When the initial uptake of MoO2Cl2 with no inhibitor on Si(100)-(2×1), with one NH2 and one H on each dimer, and every NH2 on the same side of the row versus amorphous HfO2 with 6.7 OH per nm² (precursor pressure of 10 Pa) is calculated with transition-state theory on r2SCAN+rVV10 (no better than guessing on published processes) (remark: this method missed its lab check on sticking probabilities; first steps on ideal surfaces, not a film's selectivity; one patch of a glass that a learned potential made; this approach missed its lab check on selectivity), the decimal logarithm of the uptake rate on nitridated Si relative to that on HfO2 at 250 °C is -0.8, the decimal logarithm of the uptake rate on nitridated Si relative to that on HfO2 at 400 °C is -1.6 and the decimal logarithm of the uptake rate on nitridated Si relative to that on HfO2 at 550 °C is -2.1.